According to r²SCAN+rVV10//rev-vdW-DF2, the elementary step RhCl(CO)2* + H* → Rh(CO)2* + HCl* on Al/Rh-terminated RhAl(110) (remark: this method puts whole depositions too far uphill) has a reaction energy E_rxn, non-interacting separate adsorbates of 0.99 eV.
According to r²SCAN+rVV10//rev-vdW-DF2, the HF(a) → F(a) + H(a) dissociation step on the Ir(111) facet (remark: not checked against measurements) has a reaction energy E_rxn, non-interacting separate adsorbates of -0.24 eV.
At the rev-vdW-DF2//r²SCAN+rVV10 level, the reaction AlMe2(OiPr) → AlMe(OiPr)* + Me* (AlMe2(OiPr) = isopropoxodimethylaluminium) at a full inhibitor layer of bis(dimethylamino)dimethylsilane (bound by SiMe2(NMe2)2 → SiC6H17N2* + ½ H2; 1.9 per nm²), less one molecule per cell, on clean ruthenium (0001) surface (A = 1.57 nm² per cell) (remark: not checked against measurements) shows a ΔE_rxn (separated reactants → adsorbed products) of -1.97 eV.
According to r²SCAN+rVV10//rev-vdW-DF2, the dissociation step *CH2CCH → *CH2C + *CH on the (100) facet of TiN terminated by both N and Ti (remark: not checked against measurements) has a reaction energy E_rxn, non-interacting separate adsorbates of 1.63 eV.